1T-HfSe2 [P-3m1], sheet, 2 layers
functional: r²SCAN
CBM depth below vacuum: 5.03 eV